Simulation summary

1. monoclinic zirconia, Mn-for-Zr substitution, charge 0, spin 3/2, about C1 symmetry, nucleus: Zr with 7 O at 2.06 to 2.28 Å, 3.3 Å from the atom with the most spin: PBEsol on HSE06 geometries (remark: hardly checked against measurements for such a metal; the isotropic part is numerically unsure by about 3 MHz; the isotropic part lacks core polarization) isotropic component of the ⁹¹Zr hyperfine tensor -4.19 MHz